Q: What does DFT-PBE give for tetragonal ZrO2 (100) (10.8-Å-thick slab) (remark: doubtful: it includes the strain energy of another functional's geometry)?
A: The surface energy is 0.94 J m-2.
When ZrO2 (tetragonal, P42/nmc) is measured, the mean surface energy is 0.9 J/m² (nanostructure, surface enthalpy, nanocrystalline samples, area from XRD crystallite size, oxide melt solution calorimetry).